DFT results

Q: What does PET-OMAD-S (machine-learned potential) give for monoclinic As3 Bi1 Hg2 Sn2 (C2, monoclinic)?
A: The transverse speed of sound in a polycrystal is 1.367 km/s and the elastic Debye temperature is 147.4 K.